{"compound": "hexagonal Pd3Ni3Ge2Si", "space_group": "No. 189", "method": "SevenNet-0 (machine-learned potential)", "remark": "doubtful: it relaxed to a cell whose proportions differ from the given one's by over 8%", "volume per atom [Å³/atom]": 13.4}
{"compound": "hexagonal BaPd6Sb4", "space_group": "No. 187", "system": "Cd-for-Sb substitution (9-fold site), on 1 of 12 sublattice sites", "method": "r2SCAN", "density of electronic states g(E) within roughly 0.4 eV on either side of the Fermi level [states/eV per atom]": 0.461}
{"compound": "monoclinic Pt3SeS5", "space_group": "No. 8", "system": "atomically thin sheet, 1-layer slab", "method": "mTASK", "remark": "doubtful", "electron affinity (EA) [eV]": 3.85}
{"compound": "Mn5Al8", "space_group": "R3m", "system": "Cd substituting for Al (next to 9 Al and 3 Mn), 1 in 16", "method": "SCAN+rVV10", "remark": "doubtful", "density of electronic states g(E) within roughly 0.4 eV on either side of the Fermi level [states/eV per atom]": 0.513, "spin polarization near the Fermi level [%]": -27.69, "cell spin magnetic moment [Bohr magnetons]": 17.91, "highest spin moment of any atom [Bohr magnetons]": 2.863}
{"compound": "trigonal SbTeCl", "space_group": "No. 156", "system": "atomically thin sheet, N = 2 layers", "method": "MS2", "mh* (harmonic average over directions) [m0]": 1.057}
{"compound": "trigonal Ta2WSe4Te2", "space_group": "No. 156", "system": "neutral missing Se atom (site 3 of 4), 36-atom cell, chemical potentials of the pure elements", "method": "vdW-DF-cx", "remark": "doubtful: it includes the strain energy of another functional's geometry", "ΔEf [eV]": 2.66}
{"compound": "trigonal Y2CF2", "space_group": "No. 164", "method": "HSE06", "volume per atom [Å³/atom]": 14.7}
{"compound": "tetragonal Ru4Co4Au", "space_group": "No. 139", "method": "MACE-MPA-0 (machine-learned potential)", "elastic constant C44 [GPa]": 137.7, "highest Gamma-point phonon wavenumber of the calculated cell [1/cm]": 219.6, "ΔH_mix relative to Ru4Au5 (I4/mmm) and Ru4Co5 (I4/mmm) [meV per atom]": 27.94, "ν (Hill average)": 0.276, "aggregate compressional wave velocity VP [km s⁻¹]": 5.590, "transverse sound velocity vt of the polycrystalline aggregate [km s⁻¹]": 3.112}